{"formula": "Cu2ZnGeS2Te2", "sg": "#42", "case": "Ga incorporated on the Ge sublattice (GaGe), sublattice concentration 1/4", "xc": "hybrid DFT (HSE06)", "D(E) averaged from about 0.4 eV below to about 0.4 eV above EF [states/eV per atom]": 0.126}
{"formula": "Ta5WCN5", "sg": "#6", "xc": "BEEF-vdW", "D(E) averaged from about 0.4 eV below to about 0.4 eV above EF [states/eV per atom]": 0.160}
{"formula": "Ir5Ge7", "sg": "I4mm", "xc": "vdW-DF-cx", "D(E) averaged from about 0.4 eV below to about 0.4 eV above EF [states/eV per atom]": 0.385}
{"formula": "MoW7N8", "sg": "#44", "xc": "DFT (PBEsol)", "D(E) averaged from about 0.4 eV below to about 0.4 eV above EF [states/eV per atom]": 0.342, "ω_max(Γ) of the simulation cell [1/cm]": 610.4, "mixing energy relative to MoN and WN in the P63/mmc structure [meV/atom]": 4.893}
{"formula": "Fe2TlSe2", "sg": "I4/mmm", "case": "Zn substituting for Fe, 1 in 10", "xc": "DFT (PBEsol)", "remark": "doubtful: it relaxed to a cell whose proportions differ from the given one's by over 8%", "D(E) averaged from about 0.4 eV below to about 0.4 eV above EF [states/eV per atom]": 0.584, "degree of spin polarisation around EF [%]": 8.44, "M_tot per cell [μ_B]": 23.9, "largest on-site spin moment [μ_B]": 2.523}
{"formula": "orthorhombic Cu2GeSe3", "xc": "optB88-vdW", "D(E) averaged from about 0.4 eV below to about 0.4 eV above EF [states/eV per atom]": 0.206}
{"formula": "Pt4Ag", "sg": "R-3m", "xc": "DFT (r2SCAN)", "D(E) averaged from about 0.4 eV below to about 0.4 eV above EF [states/eV per atom]": 1.154}
{"formula": "Ba3ZrCr2O9", "sg": "#164", "case": "neutral Li interstitial (Li_i), periodic cell with 30 atoms", "xc": "BEEF-vdW", "D(E) averaged from about 0.4 eV below to about 0.4 eV above EF [states/eV per atom]": 0.329, "degree of spin polarisation around EF [%]": 99.97, "M_tot per cell [μ_B]": 9, "largest on-site spin moment [μ_B]": 2.200}
{"formula": "V6IrNi", "sg": "#200", "case": "Fe incorporated on the Ir sublattice (Fe_Ir), sublattice concentration 1/4", "xc": "r²SCAN+rVV10", "D(E) averaged from about 0.4 eV below to about 0.4 eV above EF [states/eV per atom]": 0.931}
{"formula": "Sr2Al3Sn", "sg": "#166", "case": "Na incorporated on the Sr sublattice (NaSr), sublattice concentration 1/8", "xc": "DFT (PBEsol)", "D(E) averaged from about 0.4 eV below to about 0.4 eV above EF [states/eV per atom]": 0.427}
{"formula": "Ir3S8", "sg": "#148", "case": "As incorporated on the S sublattice (AsS) (3-fold site), sublattice concentration 1/24", "xc": "DFT (PBEsol)", "D(E) averaged from about 0.4 eV below to about 0.4 eV above EF [states/eV per atom]": 0.238}
{"formula": "Ta7Mo", "sg": "Cmmm", "case": "Hf substituting for Ta (next to 8 Ta), 7.14% Hf", "xc": "mBEEF", "D(E) averaged from about 0.4 eV below to about 0.4 eV above EF [states/eV per atom]": 1.218}